DFT results

* Ba3Ru2O9 (space group R-3c), (01-12) surface, ending in O over BaO: r²SCAN surface energy 0.39 J/m²
* BaTeO4 (space group P2_1/c), (10-2) facet, top layer BaO, then O: r²SCAN surface energy 0.62 J/m²